{"formula": "AlN", "case": "As_Al center, neutral", "xc": "r2SCAN", "off-centre shift of arsenic relative to the lattice site [angstrom]": 0.03}
{"formula": "bixbyite In2O3", "sg": "Ia-3", "case": "As on In's site, S6-symmetric In site, charge +2", "xc": "r2SCAN", "off-centre shift of arsenic relative to the lattice site [angstrom]": 0.00}